MoAs2 (molybdenum diarsenide) [I4/mmm, No. 139] was studied in PBE+D3(BJ), where its formation energy equals -0.1 eV atom⁻¹.